Simulation summary

HSE06 predicts that trigonal CaMgZn2O2S2 (space group P3m1, trigonal) (1 + 1 superlattice) has an average volume per atom of 16 Å³/atom.
r²SCAN gives hexagonal Ti-Nb-Pd-Al compound TiNbPd4Al2 (space group P-6m2, hexagonal) (1 + 1 superlattice) a formation energy from the elements of -0.6 eV atom⁻¹.
WC predicts that cubic Ti-Ni compound Ti3Ni (space group Pm-3n, cubic) (remark: doubtful: it includes the strain energy of another functional's geometry) has a formation energy from the elements of -0.2 eV atom⁻¹.
r²SCAN predicts that monoclinic Ba-Pt-Pd-Au compound Ba3PtPd4Au4 (space group C2/m, monoclinic) (1 + 1 superlattice) has a density of states within about 0.4 eV of the Fermi energy of 0.300 states/eV per atom.
HISS predicts that cubic Cd-Co-Ni-In compound CdCoNiIn (space group F-43m, cubic) (remark: not the ground state) has a density of states within about 0.4 eV of the Fermi energy of 0.256 states/eV per atom, a spin polarisation in the vicinity of the Fermi level of -5.43 % and a largest atomic spin magnetic moment of 1.907 μB.
HSE06 gives hexagonal Ag-Cu-Ni-In compound Ag2CuNiIn4 (space group P-6m2, hexagonal) (2 + 2 superlattice) a formation energy from the elements of 0.0 eV atom⁻¹.
r²SCAN gives tetragonal calcium cadmium oxide CaCdO2 (space group P4/nmm, tetragonal) (2 + 2 superlattice) an average volume per atom of 13 Å³/atom.
TASK predicts that SnS2 (space group I-42d) has a direction-averaged hole mass mh (harmonic mean) of 0.917 m_e.
PBEsol gives rhombohedral zirconium gallium carbide Zr2GaC (space group R3m, rhombohedral) a density of states within about 0.4 eV of the Fermi energy of 0.475 states/eV per atom.
PBEsol predicts that tetragonal Co-Cu compound CoCu3 (space group I4/mmm, tetragonal) has a density of states within about 0.4 eV of the Fermi energy of 1.040 states/eV per atom, a spin polarisation in the vicinity of the Fermi level of -68.34 % and a largest atomic spin magnetic moment of 1.370 μB.
PBEsol0 predicts that monoclinic AuPO2 (space group Pm, monoclinic) has a calculated energy gap of 1.6 eV.
HSE12s predicts that orthorhombic TbYCuInC (space group Pmm2, orthorhombic) (2 + 2 superlattice) has a density of states within about 0.4 eV of the Fermi energy of 0.523 states/eV per atom, a spin polarisation in the vicinity of the Fermi level of 1.80 % and a largest atomic spin magnetic moment of 6.051 μB.